Simulation summary

r²SCAN+rVV10 predicts that 4H SiC (11-20) grown on rhombohedral MgTiO3 (01-12) has an ideal work of separation of 2.95 J m-2, a d_min (film–substrate) of 1.69 angstrom and an interfacial dipole of 2.12 eV.
r²SCAN+rVV10 predicts that the Nb-terminated 211 MAX-type Nb2AlC (0001)–Bi (0001) interface has an ideal work of separation of 1.86 J m-2, an effective work of adhesion min(W_sep, 2γ_metal) of 0.622 J m-2, an equilibrium wetting angle θeq of 0 deg and a vertical distance across the interface of 2.47 angstrom.
r²SCAN+rVV10 gives fcc Pt (111) grown on ε-ZnO2H2 (010) (remark: this method failed a lab check: work of separation) an ideal work of separation of 1.38 J m-2.
r²SCAN+rVV10 predicts that Pnnm PtO2(010) on Fm-3m Mg2Si(110) has an ideal work of separation of 5.40 J m-2, a d_min (film–substrate) of 1.67 angstrom and an interfacial dipole of 3.28 eV.